First-principles data

1. Y13Co2 [P-1]: r²SCAN bulk modulus 39 GPa
2. rhombohedral Hg3In2S6 [R3]: r²SCAN+rVV10 bulk modulus 37 GPa
3. MgBeTe2 [Pna21]: r²SCAN bulk modulus 47 GPa
4. barium monoferrite (BaFe2S4): r²SCAN bulk modulus 31 GPa
5. trigonal BaSr2O3 [P-3m1]: r²SCAN bulk modulus 86 GPa
6. orthorhombic Pu3Cu2Si3 [Cmcm]: r²SCAN bulk modulus 87 GPa
7. LiSrCaGe3 [Fmmm]: r²SCAN bulk modulus 46 GPa
8. LiAgF4 [C2/c]: r²SCAN bulk modulus 41 GPa
9. orthorhombic YReFe11 [Imm2]: r²SCAN bulk modulus 150 GPa
10. tetragonal Cu3AsTe4 [I-42m]: r²SCAN+rVV10 bulk modulus 60 GPa
11. monoclinic MgNiGe2O6 [C2/c]: r²SCAN+U bulk modulus 139 GPa
12. orthorhombic Al2SnO4 [Ama2]: r²SCAN+rVV10 bulk modulus 71 GPa